{"formula": "Ti2InAl", "sg": "P4/mmm", "case": "+1.6% biaxial strain in the (100) plane", "xc": "MACE-MPA-0 (machine-learned potential)", "strain-induced change in total energy [meV atom⁻¹]": 5.987, "average of the two in-plane principal stresses (tension taken as positive) [GPa]": 3.335}
{"formula": "Mn2TiS4", "sg": "Cm", "case": "ε_biax = -1.6% in the (001) plane", "xc": "PET-OMat-S (machine-learned potential)", "strain-induced change in total energy [meV atom⁻¹]": 2.522, "average of the two in-plane principal stresses (tension taken as positive) [GPa]": -1.637}